Relaxed structures from a DFT study of La on Al's site next to interstitial O in Al2O3 (R-3c)

They can include metastable forms, forms that only their symmetry keeps from distorting, and reference structures, such as a clean host or a free molecule. Many lattices were held, and may come from another functional. Learned potentials proposed many of the starting structures, and made any amorphous part.

A supercell with the defect (31 Al, 1 La and 49 O atoms), relaxed in r2SCAN:
81
Lattice="4.7596 8.2438 0 9.5191 0 0 4.7596 -2.7479 -8.6642" pbc="T T T"
Al 9.756 0.004 -8.506
Al 14.281 0 -8.422
Al 11.905 4.122 -8.425
Al 16.664 4.111 -8.445
O 7.389 0.164 -7.753
O 5.558 -1.474 -7.694
O 12.704 5.573 -7.678
O 10.598 -1.425 -7.64
O 12.663 -0.109 -7.58
O 10.331 1.526 -7.625
O 14.926 1.552 -7.593
O 8.069 2.763 -7.599
O 12.807 2.778 -7.573
O 10.241 3.977 -7.622
O 15.015 4.021 -7.618
O 17.416 5.57 -7.631
O 8.641 -0.27 -7.214
Al 9.484 5.416 -6.79
Al 14.359 5.521 -6.791
Al 11.921 1.379 -6.736
Al 7.008 1.598 -6.688
Al 11.948 -1.387 -6.271
Al 9.515 2.726 -6.265
Al 14.215 2.812 -6.259
La 7.127 -1.339 -5.748
O 4.087 -1.488 -5.428
O 11.232 0.112 -5.419
O 6.157 0.53 -5.351
O 8.536 1.399 -5.389
O 13.308 1.442 -5.386
O 11.138 2.574 -5.392
O 6.352 2.794 -5.428
O 8.713 4.171 -5.443
O 13.52 4.284 -5.419
O 10.782 5.108 -5.403
O 15.857 5.456 -5.445
O 9.235 -1.516 -5.332
Al 9.606 0.055 -4.562
Al 7.151 4.14 -4.574
Al 4.654 0.06 -4.524
Al 11.892 4.018 -4.531
Al 11.887 1.373 -4.093
Al 9.493 5.418 -4.098
Al 14.368 5.496 -4.07
Al 7.092 1.444 -4.043
O 8.027 -0.042 -3.352
O 10.294 6.968 -3.354
O 10.247 1.247 -3.256
O 12.617 5.41 -3.325
O 3.303 0.014 -3.233
O 5.46 1.292 -3.161
O 7.865 2.878 -3.243
O 12.616 2.857 -3.231
O 5.691 4.126 -3.229
O 10.432 4.09 -3.194
O 7.88 5.381 -3.246
O 15.054 6.986 -3.181
Al 9.509 2.725 -2.393
Al 4.742 2.775 -2.398
Al 7.171 6.862 -2.384
Al 11.897 6.855 -2.402
Al 4.761 0.045 -1.885
Al 9.554 -0.036 -1.925
Al 7.165 4.132 -1.93
Al 11.877 4.093 -1.893
O 8.775 1.451 -1.161
O 1.677 -0.132 -1.092
O 6.428 -0.136 -1.121
O 6.289 2.734 -1.11
O 10.935 2.71 -1.114
O 4.061 4.018 -1.102
O 8.787 4.001 -1.077
O 6.442 5.603 -1.089
O 11.178 5.595 -1.095
O 8.635 6.856 -1.134
O 13.358 6.852 -1.117
O 4.03 1.527 -1.047
Al 7.211 1.323 -0.259
Al 4.784 5.497 -0.25
Al 2.338 1.337 -0.211
Al 9.511 5.498 -0.247

A supercell with the defect (31 Al, 1 La and 49 O atoms), relaxed in HSE06:
81
Lattice="4.7596 8.2438 0 9.5191 0 0 4.7596 -2.7479 -8.6642" pbc="T T T"
Al 9.759 0.004 -8.503
Al 14.281 -0.001 -8.42
Al 11.906 4.122 -8.423
Al 16.663 4.111 -8.445
O 5.56 -1.473 -7.691
O 7.397 0.159 -7.74
O 12.702 5.575 -7.676
O 10.599 -1.425 -7.64
O 12.663 -0.109 -7.581
O 10.331 1.527 -7.624
O 14.925 1.552 -7.594
O 8.068 2.764 -7.599
O 12.807 2.779 -7.573
O 10.241 3.977 -7.622
O 15.014 4.021 -7.619
O 17.416 5.57 -7.631
O 8.631 -0.266 -7.222
Al 9.482 5.415 -6.792
Al 14.359 5.522 -6.793
Al 11.922 1.379 -6.737
Al 7.005 1.601 -6.689
Al 11.947 -1.387 -6.269
Al 9.515 2.727 -6.264
Al 14.214 2.812 -6.257
La 7.126 -1.338 -5.754
O 4.086 -1.488 -5.428
O 11.232 0.113 -5.42
O 8.537 1.398 -5.392
O 13.307 1.442 -5.387
O 11.138 2.574 -5.391
O 6.351 2.794 -5.429
O 8.715 4.172 -5.443
O 13.519 4.283 -5.419
O 10.784 5.112 -5.402
O 15.856 5.457 -5.445
O 9.229 -1.517 -5.331
O 6.158 0.528 -5.348
Al 9.606 0.055 -4.565
Al 7.152 4.14 -4.576
Al 4.653 0.06 -4.524
Al 11.893 4.018 -4.531
Al 11.887 1.373 -4.092
Al 9.495 5.418 -4.098
Al 14.368 5.497 -4.069
Al 7.092 1.441 -4.042
O 8.027 -0.044 -3.356
O 10.296 6.967 -3.358
O 10.247 1.246 -3.257
O 12.617 5.409 -3.326
O 3.304 0.014 -3.233
O 5.459 1.293 -3.159
O 7.865 2.876 -3.244
O 12.615 2.857 -3.23
O 5.691 4.127 -3.229
O 10.432 4.089 -3.194
O 7.881 5.381 -3.246
O 15.055 6.986 -3.182
Al 9.509 2.725 -2.394
Al 4.742 2.776 -2.398
Al 7.172 6.862 -2.385
Al 11.897 6.854 -2.405
Al 4.76 0.047 -1.882
Al 9.555 -0.038 -1.925
Al 7.166 4.131 -1.93
Al 11.876 4.093 -1.891
O 8.776 1.45 -1.162
O 1.677 -0.132 -1.092
O 6.428 -0.136 -1.122
O 6.29 2.734 -1.11
O 10.935 2.71 -1.111
O 4.061 4.017 -1.101
O 8.787 4 -1.077
O 6.443 5.603 -1.089
O 11.178 5.596 -1.095
O 8.636 6.857 -1.134
O 13.359 6.852 -1.118
O 4.03 1.528 -1.046
Al 7.212 1.322 -0.26
Al 4.785 5.498 -0.252
Al 2.336 1.336 -0.213
Al 9.511 5.498 -0.248

A supercell with the defect (31 Al, 1 La and 49 O atoms), relaxed in PBEsol:
81
Lattice="4.7596 8.2438 0 9.5191 0 0 4.7596 -2.7479 -8.6642" pbc="T T T"
Al 9.749 0.004 -8.502
Al 14.284 -0.002 -8.419
Al 11.904 4.122 -8.422
Al 16.662 4.113 -8.443
O 7.395 0.161 -7.755
O 5.564 -1.474 -7.69
O 12.699 5.576 -7.673
O 10.594 -1.425 -7.64
O 12.66 -0.111 -7.581
O 10.326 1.527 -7.624
O 14.928 1.55 -7.594
O 8.071 2.765 -7.601
O 12.807 2.776 -7.573
O 10.24 3.976 -7.623
O 15.012 4.018 -7.617
O 17.413 5.573 -7.629
O 8.636 -0.279 -7.197
Al 9.485 5.418 -6.791
Al 14.353 5.522 -6.792
Al 11.921 1.377 -6.737
Al 7.012 1.598 -6.69
Al 11.945 -1.389 -6.268
Al 9.518 2.729 -6.265
Al 14.218 2.81 -6.256
La 7.126 -1.337 -5.752
O 4.089 -1.491 -5.428
O 11.233 0.111 -5.419
O 6.156 0.528 -5.361
O 8.534 1.403 -5.389
O 13.309 1.442 -5.385
O 11.139 2.573 -5.391
O 6.352 2.792 -5.423
O 8.715 4.175 -5.444
O 13.522 4.287 -5.419
O 10.787 5.108 -5.414
O 15.852 5.454 -5.445
O 9.231 -1.516 -5.337
Al 9.601 0.058 -4.568
Al 7.153 4.141 -4.57
Al 4.655 0.056 -4.527
Al 11.897 4.019 -4.533
Al 11.888 1.372 -4.089
Al 9.496 5.42 -4.1
Al 14.367 5.495 -4.069
Al 7.091 1.444 -4.044
O 8.027 -0.042 -3.357
O 10.295 6.969 -3.359
O 10.245 1.248 -3.254
O 12.618 5.408 -3.326
O 3.303 0.014 -3.23
O 5.46 1.287 -3.164
O 7.867 2.881 -3.243
O 12.617 2.856 -3.228
O 5.694 4.125 -3.227
O 10.436 4.093 -3.197
O 7.88 5.382 -3.246
O 15.05 6.988 -3.186
Al 9.51 2.729 -2.396
Al 4.745 2.773 -2.399
Al 7.168 6.863 -2.387
Al 11.897 6.855 -2.407
Al 4.76 0.043 -1.882
Al 9.552 -0.034 -1.925
Al 7.166 4.132 -1.927
Al 11.88 4.095 -1.891
O 8.777 1.454 -1.16
O 1.677 -0.133 -1.093
O 6.429 -0.135 -1.121
O 6.288 2.732 -1.113
O 10.937 2.71 -1.113
O 4.062 4.017 -1.1
O 8.789 3.999 -1.077
O 6.442 5.604 -1.089
O 11.178 5.598 -1.096
O 8.633 6.855 -1.133
O 13.356 6.853 -1.118
O 4.03 1.528 -1.044
Al 7.21 1.326 -0.261
Al 4.782 5.499 -0.254
Al 2.339 1.336 -0.211
Al 9.511 5.498 -0.249

A supercell with the defect (31 Al, 1 La and 49 O atoms), relaxed in RPBE:
81
Lattice="4.7596 8.2438 0 9.5191 0 0 4.7596 -2.7479 -8.6642" pbc="T T T"
Al 9.748 0.004 -8.503
Al 14.284 -0.002 -8.419
Al 11.905 4.123 -8.422
Al 16.662 4.112 -8.443
O 7.394 0.173 -7.769
O 5.563 -1.473 -7.688
O 12.702 5.573 -7.671
O 10.593 -1.428 -7.643
O 12.663 -0.107 -7.581
O 10.329 1.525 -7.625
O 14.926 1.549 -7.594
O 8.069 2.766 -7.601
O 12.802 2.778 -7.572
O 10.242 3.98 -7.625
O 15.015 4.021 -7.617
O 17.416 5.57 -7.63
O 8.639 -0.27 -7.192
Al 9.484 5.418 -6.792
Al 14.354 5.521 -6.792
Al 11.921 1.377 -6.738
Al 7.012 1.6 -6.69
Al 11.946 -1.389 -6.268
Al 9.518 2.73 -6.265
Al 14.216 2.81 -6.256
La 7.124 -1.34 -5.745
O 4.087 -1.487 -5.429
O 11.231 0.108 -5.419
O 6.153 0.526 -5.363
O 8.539 1.407 -5.385
O 13.311 1.442 -5.385
O 11.137 2.574 -5.391
O 6.349 2.794 -5.423
O 8.713 4.172 -5.444
O 13.519 4.283 -5.418
O 10.789 5.103 -5.416
O 15.857 5.455 -5.445
O 9.231 -1.514 -5.335
Al 9.601 0.061 -4.567
Al 7.153 4.141 -4.57
Al 4.653 0.056 -4.526
Al 11.898 4.016 -4.532
Al 11.887 1.371 -4.089
Al 9.496 5.419 -4.099
Al 14.367 5.495 -4.067
Al 7.091 1.444 -4.044
O 8.023 -0.041 -3.354
O 10.295 6.965 -3.356
O 10.247 1.251 -3.254
O 12.62 5.409 -3.324
O 3.3 0.013 -3.23
O 5.462 1.29 -3.164
O 7.868 2.877 -3.242
O 12.619 2.852 -3.228
O 5.69 4.125 -3.227
O 10.432 4.093 -3.197
O 7.882 5.386 -3.246
O 15.053 6.984 -3.184
Al 9.509 2.728 -2.396
Al 4.745 2.774 -2.399
Al 7.169 6.862 -2.386
Al 11.897 6.855 -2.405
Al 4.76 0.044 -1.882
Al 9.553 -0.034 -1.925
Al 7.165 4.132 -1.926
Al 11.88 4.094 -1.89
O 8.774 1.45 -1.161
O 1.676 -0.128 -1.092
O 6.427 -0.133 -1.122
O 6.291 2.731 -1.113
O 10.939 2.707 -1.117
O 4.061 4.021 -1.103
O 8.786 4.003 -1.076
O 6.441 5.6 -1.089
O 11.176 5.594 -1.095
O 8.638 6.856 -1.133
O 13.36 6.852 -1.119
O 4.027 1.525 -1.044
Al 7.21 1.326 -0.261
Al 4.783 5.499 -0.254
Al 2.34 1.336 -0.209
Al 9.51 5.498 -0.248
